{"compound": "SnSiO4", "space_group": "P2", "method": "DFT (PBEsol)", "calculated density [g cm⁻³]": 3.956, "mean distance to the closest neighbouring atom [angstrom]": 1.714, "length of lattice vector a [angstrom]": 5.473, "b-axis length [angstrom]": 5.512, "lattice parameter c [angstrom]": 8.891, "lattice angle β of the conventional cell [deg]": 98.32}